crystal; space group; case; theory; remark; result
B4 Zn0.67Mg0.33O with 6.25 uncompensated O vacancies per 100 O sites; -; zero pressure, one Zn32Mg16O45 SQS, single-domain state; PBEsol; not checked against measurements; "piezoelectric constant e33 1.31 C/m²; piezoelectric constant e31 -0.53 C/m²; piezoelectric constant e15 -0.36 C/m²; piezoelectric constant e31,f of a clamped film -1.22 C/m²"
W5Si3; I4/mcm; 0.2 at.% W-rich; r2SCAN + transition-state theory with r2SCAN vibrations; "this method missed its lab check on diffusion in compounds; leaves out a mechanism that could be faster; a lower path may exist"; "Arrhenius activation energy at 300 °C of the net-transport (not tracer) diffusivity of Si (in the basal plane) 5.78 eV; log10 of the net-transport (not tracer) diffusivity of Si in cm²/s at 100 °C (in the basal plane) -80.8; log10 of the net-transport (not tracer) diffusivity of Si in cm²/s at 300 °C (in the basal plane) -53.5; log10 of the net-transport (not tracer) diffusivity of Si in cm²/s at 400 °C (in the basal plane) -46.0; prefactor of the net-transport (not tracer) diffusivity of Si (in the basal plane) 0.002 cm²/s; activation volume of the net-transport (not tracer) diffusivity of Si (in the basal plane) 1.23 atomic volumes"
dissociation of adsorbed CH3C(CH3)(O)N into adsorbed CH3C(CH3)O and N on Cu(111); -; -; rev-vdW-DF2; -; "C-N distance in the transition state (breaking bond) 2.12 Å; magnitude of the transition state's imaginary frequency (rigid slab) 219 cm-1; net Bader charge on the adsorbate in the transition state -1.07 e; zero-point correction to the forward barrier -0.04 eV"
the reaction CH3C(CH)OH* → CH3C(C)OH* + H* on Ru/Si-terminated CsCl-type RuSi(110); -; -; harmonic transition-state theory on optB88-vdW//rev-vdW-DF2; the same calculation in rev-vdW-DF2 missed its lab check on barriers; "log10 of the forward rate constant in s⁻¹ (200 °C) 11.3; log10 of the forward rate constant in s⁻¹ (300 °C) 11.6; log10 of the forward rate constant in s⁻¹ (400 °C) 11.8; log10 of the backward rate constant in s⁻¹ (300 °C, per site at unit coverages) 9.1"